Simulation summary

[LDA] NaGeSb(10-10) surface in P63mc, No. 186, d_slab = 7.0 Å: computed direct band gap = 0.740 eV
[LDA] Ru4Ni3, thin (100)-oriented layer, ~8 Å thick ({221} of the parent cubic lattice), outermost Ru replaced by Ir: electronic density of states near the Fermi level (within about 0.2 eV) = 1.435 states/eV per atom
[AM05] HfWSi in Pnma, No. 62, Sb_Si defect, sublattice concentration 1/8 (remark: doubtful: it includes the strain energy of another functional's geometry): ΔE_sub = 2.45 eV
[TPSS] PtS2(001) surface in Fd-3m, No. 227, d_slab = 7.5 Å (remark: doubtful: it includes the strain energy of another functional's geometry): surface energy σ = 0.79 J/m²
[HSE06] MgC2 in P42/mnm, Zr substituting for Mg, 1 in 16: lattice parameter along the a axis = 3.936 Å, length of lattice vector c = 4.923 Å, average of the 2 shortest interatomic distances from the doping site = 2.260 Å, relative change in volume per atom = -0.097 %
[HSE06] SnSi3(100) surface in Pmmn, No. 59, 10.1 Å thick hydrogen-passivated film: EA = 3.32 eV
[PBEsol+D3] AsSeCl in C2/m, sheet, 3 layers: EA = 4.62 eV
[r²SCAN+D3(BJ)] MgIrZn in Imma, Au substituting for Ir, 25% Au: electronic density of states near the Fermi level (within about 0.4 eV) = 0.401 states/eV per atom